{"formula": "amorphous HfO₂ with 6.7 OH/nm²", "case": "reaction O-[C3H9Si]* + Y(MeCp)3 → O-Y(MeCp)2* + [C3H9Si]MeCp (Y(MeCp)3 = tris(methylcyclopentadienyl)yttrium) at a full inhibitor layer of (dimethylamino)trimethylsilane (bound by SiMe3(NMe2) + H* → SiC3H9* + C2H7N; 2.5 per nm²), 1.19 nm² surface unit cell, gas-phase pressure of 10 Pa", "xc": "transition-state theory on ωB97M-V//r2SCAN+rVV10", "remark": "not checked against measurements; from a constrained structure, not a true saddle; one patch of a glass that a learned potential made; the final products' energy is unknown; with estimated vibrations", "log₁₀ of the net reaction rate per surface site (s⁻¹) at 150 °C, side reactions ignored": -36.3, "log₁₀ of the net reaction rate per surface site (s⁻¹) at 250 °C, side reactions ignored": -30.0, "log₁₀ of the net reaction rate per surface site (s⁻¹) at 350 °C, side reactions ignored": -25.7}
{"formula": "pristine (100) surface of TiN", "case": "bis(ethylcyclopentadienyl)ruthenium adsorbed on a full inhibitor layer of methanesulfonic acid (bound by MeSO3H → CH3SO3* + ½ H2; 5.6 per nm²), 1.78 nm² surface unit cell, gas-phase pressure of 10 Pa", "xc": "transition-state theory on rev-vdW-DF2//r2SCAN+rVV10", "remark": "not checked against measurements; with estimated vibrations", "log10 of the equilibrium site occupancy (fraction of sites) by the intact molecule at 250 °C, neglecting reactions": -9.5}
{"formula": "bare Cu(111) surface", "case": "H2O adsorbed on a full inhibitor layer of diethyl sulfide (bound by Et2S → C4H9S* + ½ H2; 2.7 per nm²), surface cell area 1.48 nm²", "xc": "transition-state theory on r2SCAN+rVV10", "remark": "this method missed its lab check on layers' densities and losses", "molecular desorption activation energy from the local Arrhenius slope at 250 °C [eV]": 0.33, "log10 of the pre-exponential factor for molecular desorption in s⁻¹ at 250 °C": 15.2, "log10 of the molecular desorption rate constant in s⁻¹ at 150 °C": 11.2, "log10 of the molecular desorption rate constant in s⁻¹ at 250 °C": 12.0, "log10 of the molecular desorption rate constant in s⁻¹ at 350 °C": 12.5, "log10 of the molecular desorption rate constant in s⁻¹ at 450 °C": 12.8}
{"formula": "a-Si₃N₄ with 4.3 NH₂/nm² and 4.3 NH/nm²", "case": "tetrakis(dimethylamido)hafnium adsorbed on a full inhibitor layer of octylphosphonic acid (bound by OctPO3H2 + NH2* → PC8H18O3* + NH3; 4.3 per nm²), 1.16 nm² surface unit cell, gas-phase pressure of 10 Pa", "xc": "transition-state theory on HSE06-D3(BJ)//r2SCAN+rVV10", "remark": "not checked against measurements; one patch of a glass that a learned potential made; the slab has a lower form; with estimated vibrations", "log10 of the equilibrium site occupancy (fraction of sites) by the intact molecule at 250 °C, neglecting reactions": -10.4}
{"formula": "bare Ru(0001) surface", "case": "reaction Ru(EtCp)2 → C14H17Ru* + H* (by C-H scission; Ru(EtCp)2 = bis(ethylcyclopentadienyl)ruthenium) at a full inhibitor layer of phenol (bound by phenol → C6H5O* + ½ H2; 2.5 per nm²), less one molecule per cell,, surface cell area 1.57 nm²", "xc": "rev-vdW-DF2//r2SCAN+rVV10", "remark": "not checked against measurements", "reaction energy to the adsorbed products, relative to the separated reactants [eV]": -1.32}
{"formula": "OH-terminated wz-CoO(0001), 5.7 bridge-bonded OH per nm², a model for cobalt's native oxide", "case": "reaction [C4H9O3P]* + MoCl5 → Cl* + [C4H9O3P]MoCl4* at a full inhibitor layer of butylphosphonic acid (bound by BuPO3H2 → PC4H10O3* + H*; 2.8 per nm²), less one molecule per cell,, 1.40 nm² surface unit cell, gas-phase pressure of 10 Pa", "xc": "transition-state theory on optB88-vdW//r2SCAN+rVV10", "remark": "not checked against measurements; a lower path may exist; from a constrained structure, not a true saddle; its electronic state is in doubt; the reference layer relaxed to a lower form; the top may be a constrained point on the way into the layer; this method nearly closes the oxide's gap; with estimated vibrations", "log10 k_fwd (k_fwd in s⁻¹, adsorbed reactant) at 400 °C": 4.7}
{"formula": "F-terminated amorphous SiO₂ (4.1 F nm⁻²)", "case": "reaction MoOCl4 → MoOCl3* + Cl*, surface cell area 1.45 nm²", "xc": "r2SCAN+rVV10", "remark": "this method missed its lab check on barriers; one patch of a glass that a learned potential made; the slab has a lower form", "activation energy Ea referenced to the adsorbed state [eV]": 2.70, "apparent barrier (transition state vs. separated reactants) [eV]": 2.01}
{"formula": "bare W(110) surface", "case": "reaction HfCpCl3 → C5H4Cl3Hf* + H* (by C-H scission; HfCpCl3 = trichloro(cyclopentadienyl)hafnium) at a full inhibitor layer of butanethiol (bound by BuSH → C4H9S* + ½ H2; 6.1 per nm²), less one molecule per cell,, 1.48 nm² surface unit cell, gas-phase pressure of 10 Pa", "xc": "transition-state theory on optB88-vdW//r2SCAN+rVV10", "remark": "not checked against measurements; assumes that the H is carried off; the inhibitors move aside, over an unknown barrier; the reference layer relaxed to a lower form; with estimated vibrations", "log₁₀ of the net reaction rate per surface site (s⁻¹) at 150 °C, side reactions ignored": -14.5, "log₁₀ of the net reaction rate per surface site (s⁻¹) at 250 °C, side reactions ignored": -12.1, "log₁₀ of the net reaction rate per surface site (s⁻¹) at 350 °C, side reactions ignored": -10.4}